DFT results

BiSbSe3, two-dimensional crystal by DFT (PBEsol) -> electron affinity 5.00 eV
Na2H6SnS6, two-dimensional crystal by PBEsol+D3(BJ) -> electron affinity 2.95 eV
GaIn3Se3S, two-dimensional crystal, +2.4% biaxial strain in its plane by HSE06@PBE (remark: doubtful) -> electron affinity 4.51 eV
GaSe, two-dimensional crystal, +1% uniaxial strain along a shortest lattice vector, other dimensions held by DFT (PBE) -> electron affinity 4.09 eV
MoWO6, two-dimensional crystal by hybrid DFT (HSE06) (remark: doubtful) -> electron affinity 7.55 eV
Bi4TeSe5, two-dimensional crystal by DFT (PBEsol) (remark: doubtful) -> electron affinity 5.11 eV
SnSb2Te4, sheet by HSE06@PBE -> electron affinity 4.00 eV
Ge2PBr, two-dimensional crystal, -1% biaxial strain in its plane by HSE03 -> electron affinity 4.06 eV
Bi2SnTe4, two-dimensional crystal by WC -> electron affinity 4.39 eV
CaHCl, sheet by PBE+SOC -> electron affinity 2.49 eV
BiSbSeTe2, two-dimensional crystal by DFT (r2SCAN) (remark: doubtful) -> electron affinity 4.48 eV
WMoS4, sheet by MS2 -> electron affinity 4.28 eV
MoSSe, sheet, +6% biaxial strain in its plane by LAK (remark: doubtful) -> electron affinity 4.83 eV
Pb2SSe, two-dimensional crystal by DFT (PBE) (remark: doubtful) -> electron affinity 2.97 eV
Al6Se5S, sheet by PBE+D2 -> electron affinity 3.88 eV
GeSSe, two-dimensional crystal by hybrid DFT (HSE06) (remark: doubtful: the step to a band edge, which was taken from another method's bands, may not hold here) -> electron affinity 5.64 eV
MgSn2O3, sheet, +4% uniaxial strain along a shortest lattice vector by DFT (r2SCAN) -> electron affinity 2.37 eV
PbO, two-dimensional crystal, on the lattice of SnO by PW91 -> electron affinity 1.49 eV
WMoSe4, sheet by optB88-vdW -> electron affinity 3.96 eV
Sb2S3, two-dimensional crystal by HSE06@PBE -> electron affinity 3.84 eV
Hf6S10TeSe, sheet, +1% biaxial strain in its plane by DFT (PBE) -> electron affinity 4.97 eV
MoO3, two-dimensional crystal, +1% uniaxial strain in its plane, at right angles to a shortest lattice vector by DFT (PBE) -> electron affinity 6.46 eV
Ga4SSe2Te3, two-dimensional crystal by HSE06@PBE (remark: doubtful) -> electron affinity 3.94 eV
WS2, two-dimensional crystal by LAK -> electron affinity 4.03 eV
GeSe, sheet by DFT (PBE) (remark: doubtful) -> electron affinity 3.77 eV
GaSBr, two-dimensional crystal, +0.5% biaxial strain in its plane by PBE0@PBE -> electron affinity 4.21 eV
Hf2Zr2Se3S5, sheet by DFT (PBE) -> electron affinity 5.21 eV
Al2SeS, two-dimensional crystal by hybrid DFT (HSE06) -> electron affinity 3.76 eV
ZnGeCl6, two-dimensional crystal by DFT (PBE) -> electron affinity 5.19 eV
HfSSe, sheet, +2% biaxial strain in its plane by DFT (PBEsol) -> electron affinity 5.05 eV
Sc2Ge2Se5, two-dimensional crystal, -1% biaxial strain in its plane by r2SCAN+rVV10 -> electron affinity 4.69 eV
BiSBr, two-dimensional crystal by DFT (PBE) -> electron affinity 5.04 eV